DFT results

crystal & space group & case & theory & result & observed \\
\hline
Nb$_{5}$Cu$_{2}$ & I4/mmm & - & MACE-MPA-0 (machine-learned potential) & modulus of rigidity (Hill average) 43.51 GPa; isotropic Young's modulus in the Voigt–Reuss–Hill (VRH) scheme 120.5 GPa; single-crystal elastic constant C11 230.8 GPa; single-crystal elastic constant C12 148.9 GPa; single-crystal elastic constant C13 125.0 GPa; single-crystal elastic constant C33 303.2 GPa & - \\
SrBiFeSnO$_{6}$ & R3 & using the SrBiFeTiO$_{6}$ cell parameters & PET-OMat-S (machine-learned potential) & modulus of rigidity (Hill average) 67.12 GPa; isotropic Young's modulus in the Voigt–Reuss–Hill (VRH) scheme 176.1 GPa; single-crystal elastic constant C11 269.1 GPa; single-crystal elastic constant C12 145.6 GPa; single-crystal elastic constant C13 93.62 GPa; single-crystal elastic constant C33 219.9 GPa & - \\
Zn3Lu4Ga & P4/mmm & - & PET-OMAD-S (machine-learned potential) & modulus of rigidity (Hill average) 35.65 GPa; isotropic Young's modulus in the Voigt–Reuss–Hill (VRH) scheme 92.28 GPa; single-crystal elastic constant C11 102.4 GPa; single-crystal elastic constant C12 59.53 GPa; single-crystal elastic constant C13 61.69 GPa; single-crystal elastic constant C33 102.0 GPa & - \\
Cs$_{2}$PbHgCl$_{6}$ & Fm$\bar{3}$m & - & PET-MAD-S 1.6+D3(BJ) (machine-learned potential) & modulus of rigidity (Hill average) 10.16 GPa; isotropic Young's modulus in the Voigt–Reuss–Hill (VRH) scheme 27.33 GPa; single-crystal elastic constant C11 47.18 GPa; single-crystal elastic constant C12 20.44 GPa; single-crystal elastic constant C44 8.45 GPa; Poisson's ratio (Voigt–Reuss–Hill average) 0.345 & - \\
Ca4N2HBr & R-3m & - & PET-OMat-S+D3(BJ) (machine-learned potential) & modulus of rigidity (Hill average) 38.20 GPa; isotropic Young's modulus in the Voigt–Reuss–Hill (VRH) scheme 93.21 GPa; single-crystal elastic constant C11 129.8 GPa; single-crystal elastic constant C12 35.15 GPa; single-crystal elastic constant C13 25.16 GPa; single-crystal elastic constant C33 82.86 GPa & - \\
CrZrNbN3 & I4mm & - & SevenNet-0 (machine-learned potential) & modulus of rigidity (Hill average) 96.04 GPa; isotropic Young's modulus in the Voigt–Reuss–Hill (VRH) scheme 257.6 GPa; single-crystal elastic constant C11 390.5 GPa; single-crystal elastic constant C12 288.1 GPa; single-crystal elastic constant C13 122.5 GPa; single-crystal elastic constant C33 589.8 GPa & - \\
Sn10SSeTe8 & #12 & - & PET-OMat-S (machine-learned potential) & modulus of rigidity (Hill average) 20.02 GPa; isotropic Young's modulus in the Voigt–Reuss–Hill (VRH) scheme 50.83 GPa; Poisson's ratio (Voigt–Reuss–Hill average) 0.270; v$_{L}$ (polycrystal) 3.230 km/s; shear sound speed (polycrystalline) 1.814 km/s; θ$_{D}$ from elastic constants 190.0 K & - \\
Y$_{2}$Co$_{2}$CSn$_{2}$ & C2/m & - & PET-OMat-S (machine-learned potential) & modulus of rigidity (Hill average) 36.91 GPa; isotropic Young's modulus in the Voigt–Reuss–Hill (VRH) scheme 97.49 GPa; Poisson's ratio (Voigt–Reuss–Hill average) 0.321; v$_{L}$ (polycrystal) 4.499 km/s; shear sound speed (polycrystalline) 2.312 km/s; θ$_{D}$ from elastic constants 290.3 K & - \\
IrPd$_{3}$ & Pm$\bar{3}$m & - & LDA & modulus of rigidity (Hill average) 94.37 GPa; isotropic Young's modulus in the Voigt–Reuss–Hill (VRH) scheme 253.8 GPa; single-crystal elastic constant C11 349.4 GPa; single-crystal elastic constant C12 233.6 GPa; single-crystal elastic constant C44 131.0 GPa; Poisson's ratio (Voigt–Reuss–Hill average) 0.345 & - \\
D022 TiAl3 & I4/mmm & - & CHGNet 0.3.0 (machine-learned potential) & modulus of rigidity (Hill average) 23.06 GPa; isotropic Young's modulus in the Voigt–Reuss–Hill (VRH) scheme 63.43 GPa; single-crystal elastic constant C11 98.36 GPa; single-crystal elastic constant C12 75.51 GPa; single-crystal elastic constant C13 70.66 GPa; single-crystal elastic constant C33 139.4 GPa & shear modulus = 93 GPa (tI8, polycrystal, average of single-crystal constants), Young's modulus = 217 GPa, C11 = 217.7 GPa (tetragonal, single crystal), C12 = 57.7 GPa (tetragonal, single crystal), C13 = 45.5 GPa (tetragonal, single crystal), C33 = 217.5 GPa (tetragonal, single crystal) \\
Mg$_{4}$Se$_{2}$STe & I$\bar{4}$2m & - & PET-OMat-S (machine-learned potential) & modulus of rigidity (Hill average) 15.08 GPa; isotropic Young's modulus in the Voigt–Reuss–Hill (VRH) scheme 40.76 GPa; single-crystal elastic constant C11 58.21 GPa; single-crystal elastic constant C12 40.37 GPa; single-crystal elastic constant C13 39.48 GPa; single-crystal elastic constant C33 55.49 GPa & - \\
Ti4Ru2NiAl9 & P4mm & - & PET-OMat-S (machine-learned potential) & modulus of rigidity (Hill average) 58.51 GPa; isotropic Young's modulus in the Voigt–Reuss–Hill (VRH) scheme 152.2 GPa; single-crystal elastic constant C11 181.0 GPa; single-crystal elastic constant C12 94.79 GPa; single-crystal elastic constant C13 103.8 GPa; single-crystal elastic constant C33 178.4 GPa & - \\
Cs$_{2}$CdSnTeSe$_{3}$ & Cm & - & MACE-MPA-0 (machine-learned potential) & modulus of rigidity (Hill average) 6.23 GPa; isotropic Young's modulus in the Voigt–Reuss–Hill (VRH) scheme 16.30 GPa; Poisson's ratio (Voigt–Reuss–Hill average) 0.308; v$_{L}$ (polycrystal) 2.186 km/s; shear sound speed (polycrystalline) 1.150 km/s; θ$_{D}$ from elastic constants 113.9 K & - \\
Cs2TeCl2Br4 & I4/mmm & - & PET-OMat-S+D3(BJ) (machine-learned potential) & modulus of rigidity (Hill average) 7.04 GPa; isotropic Young's modulus in the Voigt–Reuss–Hill (VRH) scheme 17.73 GPa; single-crystal elastic constant C11 23.68 GPa; single-crystal elastic constant C12 5.62 GPa; single-crystal elastic constant C13 8.13 GPa; single-crystal elastic constant C33 19.53 GPa & - \\
Cr$_{4}$IrRhSi$_{2}$ & P$\bar{4}$m2 & - & PET-OMat-S (machine-learned potential) & modulus of rigidity (Hill average) 90.37 GPa; isotropic Young's modulus in the Voigt–Reuss–Hill (VRH) scheme 237.1 GPa; single-crystal elastic constant C11 330.1 GPa; single-crystal elastic constant C12 151.8 GPa; single-crystal elastic constant C13 148.3 GPa; single-crystal elastic constant C33 335.3 GPa & - \\
FePd$_{2}$Ni & I4/mmm & - & PET-OMat-S (machine-learned potential) & modulus of rigidity (Hill average) 75.30 GPa; isotropic Young's modulus in the Voigt–Reuss–Hill (VRH) scheme 190.9 GPa; single-crystal elastic constant C11 201.3 GPa; single-crystal elastic constant C12 98.41 GPa; single-crystal elastic constant C13 109.3 GPa; single-crystal elastic constant C33 195.2 GPa & - \\
Se & Pm-3m & - & MACE-MPA-0 (machine-learned potential) & modulus of rigidity (Hill average) 14.36 GPa; isotropic Young's modulus in the Voigt–Reuss–Hill (VRH) scheme 40.26 GPa; single-crystal elastic constant C11 96.56 GPa; single-crystal elastic constant C12 53.73 GPa; single-crystal elastic constant C44 10.94 GPa; Poisson's ratio (Voigt–Reuss–Hill average) 0.401 & Se (amorphous): shear modulus = 3.76 GPa (ultrasonic sound velocity), Young's modulus = 10 GPa, Poisson's ratio = 0.33 \\
pyrite-type PtP2 & Pa-3 & - & r2SCAN & modulus of rigidity (Hill average) 133.4 GPa; isotropic Young's modulus in the Voigt–Reuss–Hill (VRH) scheme 325.2 GPa; single-crystal elastic constant C11 437.7 GPa; single-crystal elastic constant C12 69.79 GPa; single-crystal elastic constant C44 107.4 GPa & - \\
HgZn$_{6}$S$_{7}$ & R3m & - & Stillinger-Weber (force field) & modulus of rigidity (Hill average) 22.03 GPa; isotropic Young's modulus in the Voigt–Reuss–Hill (VRH) scheme 60.30 GPa; single-crystal elastic constant C11 102.9 GPa; single-crystal elastic constant C12 58.17 GPa; single-crystal elastic constant C13 62.77 GPa; single-crystal elastic constant C33 119.1 GPa & - \\
NaAg$_{2}$ScCl$_{6}$ & R3 & - & MACE-MPA-0 (machine-learned potential) & modulus of rigidity (Hill average) 7.33 GPa; isotropic Young's modulus in the Voigt–Reuss–Hill (VRH) scheme 19.92 GPa; single-crystal elastic constant C11 35.85 GPa; single-crystal elastic constant C12 20.39 GPa; single-crystal elastic constant C13 16.53 GPa; single-crystal elastic constant C33 33.11 GPa & - \\
CdHg$_{4}$Se$_{3}$Te$_{2}$ & Cm & - & Stillinger-Weber (force field) & modulus of rigidity (Hill average) 17.73 GPa; isotropic Young's modulus in the Voigt–Reuss–Hill (VRH) scheme 47.27 GPa; Poisson's ratio (Voigt–Reuss–Hill average) 0.333; v$_{L}$ (polycrystal) 3.031 km/s; shear sound speed (polycrystalline) 1.516 km/s; θ$_{D}$ from elastic constants 162.4 K & - \\
Hf3Au3Zn3Al2Ga & P-1 & - & PET-OMat-S (machine-learned potential) & modulus of rigidity (Hill average) 38.86 GPa; isotropic Young's modulus in the Voigt–Reuss–Hill (VRH) scheme 104.3 GPa; Poisson's ratio (Voigt–Reuss–Hill average) 0.342; v$_{L}$ (polycrystal) 3.753 km/s; shear sound speed (polycrystalline) 1.837 km/s; θ$_{D}$ from elastic constants 237.2 K & - \\
Ru$_{7}$Mo$_{3}$ & P$\bar{6}$m2 & - & PET-OMat-S (machine-learned potential) & modulus of rigidity (Hill average) 119.9 GPa; isotropic Young's modulus in the Voigt–Reuss–Hill (VRH) scheme 313.2 GPa; single-crystal elastic constant C11 423.1 GPa; single-crystal elastic constant C12 215.0 GPa; single-crystal elastic constant C13 164.2 GPa; single-crystal elastic constant C33 497.3 GPa & - \\
Cd3Be2Te5 & R3m & - & SevenNet-l3i5 (machine-learned potential) & modulus of rigidity (Hill average) 14.49 GPa; isotropic Young's modulus in the Voigt–Reuss–Hill (VRH) scheme 38.71 GPa; single-crystal elastic constant C11 57.33 GPa; single-crystal elastic constant C12 30.12 GPa; single-crystal elastic constant C13 24.83 GPa; single-crystal elastic constant C33 80.13 GPa & - \\
V$_{4}$CrFe$_{3}$ & P4/mmm & - & PET-OMat-S (machine-learned potential) & modulus of rigidity (Hill average) 73.82 GPa; isotropic Young's modulus in the Voigt–Reuss–Hill (VRH) scheme 197.6 GPa; single-crystal elastic constant C11 300.2 GPa; single-crystal elastic constant C12 163.2 GPa; single-crystal elastic constant C13 146.5 GPa; single-crystal elastic constant C33 316.8 GPa & - \\
CrFe$_{2}$Co & I$\bar{4}$m2 & - & MACE-MPA-0 (machine-learned potential) & modulus of rigidity (Hill average) 64.91 GPa; isotropic Young's modulus in the Voigt–Reuss–Hill (VRH) scheme 167.9 GPa; single-crystal elastic constant C11 167.4 GPa; single-crystal elastic constant C12 140.1 GPa; single-crystal elastic constant C13 105.7 GPa; single-crystal elastic constant C33 181.2 GPa & - \\
La4Ni3PdO10 & P-1 & - & PET-OMat-S (machine-learned potential) & modulus of rigidity (Hill average) 43.69 GPa; isotropic Young's modulus in the Voigt–Reuss–Hill (VRH) scheme 117.3 GPa; Poisson's ratio (Voigt–Reuss–Hill average) 0.342; v$_{L}$ (polycrystal) 5.162 km/s; shear sound speed (polycrystalline) 2.528 km/s; θ$_{D}$ from elastic constants 355.3 K & - \\
HfH$_{2}$S$_{2}$ & C2/m & using the HfH$_{2}$Se$_{2}$ cell parameters & rev-vdW-DF2 & modulus of rigidity (Hill average) 11.16 GPa; isotropic Young's modulus in the Voigt–Reuss–Hill (VRH) scheme 25.26 GPa; Poisson's ratio (Voigt–Reuss–Hill average) 0.131 & - \\
Ti2W5 & C2/m & - & EAM (force field) & modulus of rigidity (Hill average) 117.1 GPa; isotropic Young's modulus in the Voigt–Reuss–Hill (VRH) scheme 300.0 GPa; Poisson's ratio (Voigt–Reuss–Hill average) 0.281; v$_{L}$ (polycrystal) 5.102 km/s; shear sound speed (polycrystalline) 2.816 km/s; θ$_{D}$ from elastic constants 368.4 K & - \\
MgB2GeN4 & I-42m & - & PBEsol & modulus of rigidity (Hill average) 142.8 GPa; isotropic Young's modulus in the Voigt–Reuss–Hill (VRH) scheme 359.4 GPa; single-crystal elastic constant C11 353.7 GPa; single-crystal elastic constant C12 188.9 GPa; single-crystal elastic constant C13 172.9 GPa & - \\
Mg$_{2}$Au$_{3}$Ag$_{4}$ & C2/m & - & SevenNet-0 (machine-learned potential) & modulus of rigidity (Hill average) 15.25 GPa; isotropic Young's modulus in the Voigt–Reuss–Hill (VRH) scheme 43.24 GPa; Poisson's ratio (Voigt–Reuss–Hill average) 0.418; v$_{L}$ (polycrystal) 3.142 km/s; shear sound speed (polycrystalline) 1.180 km/s; θ$_{D}$ from elastic constants 152.0 K & - \\
RbV$_{2}$S$_{2}$O & P4/mmm & using the CsV$_{2}$S$_{2}$O cell parameters & MACE-MPA-0 (machine-learned potential) & modulus of rigidity (Hill average) 16.18 GPa; isotropic Young's modulus in the Voigt–Reuss–Hill (VRH) scheme 40.63 GPa; Poisson's ratio (Voigt–Reuss–Hill average) 0.256; v$_{L}$ (polycrystal) 3.731 km/s; shear sound speed (polycrystalline) 2.137 km/s; θ$_{D}$ from elastic constants 256.6 K & - \\